First-principles data

Si(001) 2×1 surface without co-adsorbates, reaction SiCl3* → SiCl2* + Cl* (decomposition of an adsorbed fragment; the group's Cl moves to a surface Si atom that is two bonds from its site, and its Si atom bonds to a surface Si atom that is two bonds from its site) at the two atoms of one dimer (Si-SiCl3 and Si-Cl), in-plane supercell area 2.36 nm² / transition-state theory on r2SCAN+rVV10 (remark: this method missed its lab check on barriers; a state with two lone dangling bonds may have a lower, spin-polarized form) / log10 of the rate constant of crossing the barrier in s⁻¹ (400 °C): 6.4 / log10 of the rate constant of crossing the barrier in s⁻¹ (600 °C): 7.9 / log10 of the rate constant of crossing the barrier in s⁻¹ (800 °C): 8.9 / log10 of the rate constant of crossing the barrier in s⁻¹ (1000 °C): 9.5
α-cristobalite SiO2(101) with 4.9 single silanols per nm², reaction O-H* + Si(nPr)(OMe)3 → O-Si(nPr)(OMe)2* + MeOH (first ligand exchange), 1.63 nm² cell / transition-state theory on rev-vdW-DF2//r2SCAN+rVV10 (remark: r2SCAN+rVV10 missed its lab check on barriers; a higher saddle may lie on the way) / log10 of the rate constant of crossing the barrier in s⁻¹ (from the adsorbed state, 100 °C): 0.9 / log10 of the rate constant of crossing the barrier in s⁻¹ (from the adsorbed state, 200 °C): 3.2 / log10 of the rate constant of crossing the barrier in s⁻¹ (from the adsorbed state, 300 °C): 4.8 / log10 of the rate constant of crossing the barrier in s⁻¹ (from the adsorbed state, 400 °C): 5.8